Computed values

[r²SCAN] NpMn2 (Fd-3m): interband contribution to ε_2 at 0.5 eV = 56, interband contribution to ε_2 at 0.75 eV = 51, interband contribution to ε_2 at 1 eV = 46, interband contribution to ε_2 at 1.25 eV = 56, interband contribution to ε_2 at 1.5 eV = 52, interband contribution to ε_2 at 2 eV = 29
[r²SCAN] Pd2PrAs2 (No. 139): interband contribution to ε_2 at 3 eV = 11, interband contribution to ε_2 at 5 eV = 7.2
[r²SCAN] Y3S4 (No. 12): interband contribution to ε_2 at 0.5 eV = 5.2, interband contribution to ε_2 at 0.75 eV = 4.5, interband contribution to ε_2 at 1 eV = 2.7, interband contribution to ε_2 at 1.25 eV = 3.5, interband contribution to ε_2 at 1.5 eV = 1.8, interband contribution to ε_2 at 2 eV = 0.77
[r²SCAN] In3PtNb12 (No. 47): interband contribution to ε_2 at 3 eV = 19, interband contribution to ε_2 at 5 eV = 9.7
[r²SCAN] Al4LaBa (No. 216): interband contribution to ε_2 at 0.5 eV = 63, interband contribution to ε_2 at 0.75 eV = 78, interband contribution to ε_2 at 1 eV = 44, interband contribution to ε_2 at 1.25 eV = 38, interband contribution to ε_2 at 1.5 eV = 32, interband contribution to ε_2 at 2 eV = 19
[r²SCAN] Ca2MgZn3Sn4 (P-4m2): interband contribution to ε_2 at 0.5 eV = 22, interband contribution to ε_2 at 0.75 eV = 14, interband contribution to ε_2 at 1 eV = 12, interband contribution to ε_2 at 1.25 eV = 10, interband contribution to ε_2 at 1.5 eV = 17, interband contribution to ε_2 at 2 eV = 24
[r²SCAN] AgNbHf (No. 129): interband contribution to ε_2 at 3 eV = 16, interband contribution to ε_2 at 5 eV = 9.6
[r²SCAN] Pd2Ca2As (No. 71): interband contribution to ε_2 at 0.5 eV = 2.7, interband contribution to ε_2 at 0.75 eV = 6.4, interband contribution to ε_2 at 1 eV = 9.9, interband contribution to ε_2 at 1.25 eV = 12, interband contribution to ε_2 at 1.5 eV = 8.4, interband contribution to ε_2 at 2 eV = 20